First-principles data

Compound	Case	Method	Remark	Mean bond distance from F to its 2 nearest-neighbor cations at the surface the polarization points toward [Å]	Average q_Bader of F bound to 2 cations (P+ face) [e]	Mean bond distance from O to its 3 nearest-neighbor cations at the surface the polarization points toward [Å]	Average q_Bader of O bound to 3 cations (P+ face) [e]	Average cation–OH bond length for 2-fold coordinated OH on the positive polar surface [Å]	Average Bader charge of OH coordinated to 2 cations on the positively polarized surface [e]
slab model of the orthorhombic Pca21 HfO2 (001) surface (free-standing, 6 cation layers)	polar c axis, 2 HF adsorbed on each surface per 26 Å² cell, surfaces labeled by the as-cut polarization	r²SCAN+rVV10	not checked against measurements; the film left that phase as it relaxed, and what it became depends on the search	2.14	-0.77	2.06	-1.29	2.14	-0.66